DFT results

wurtzite gallium(III) nitride, Hg(Ga) defect, charge +1, spin 1, about Cs symmetry, nucleus: Hg with 4 N at 2.12 to 2.29 Å, part of the defect, 2.28 Å from the atom with the most spin | DD-PBE0 on HSE06 geometries (remark: the isotropic part lacks core polarization) | isotropic ¹⁹⁹Hg hyperfine coupling a: -1286 MHz | anisotropic ¹⁹⁹Hg hyperfine constant b (A∥ = a + 2b): -36.7 MHz
monoclinic HfO2 [P21/c], Hg on Hf's site, charge -3, spin 1/2, about C1 symmetry, nucleus: Hg with 6 O at 2.28 to 2.59 Å, part of the defect and with the most spin | PBEsol on HSE06 geometries (remark: this charge is never the stable one; the isotropic part lacks core polarization) | isotropic ¹⁹⁹Hg hyperfine coupling a: 28230 MHz | anisotropic ¹⁹⁹Hg hyperfine constant b (A∥ = a + 2b): 10.8 MHz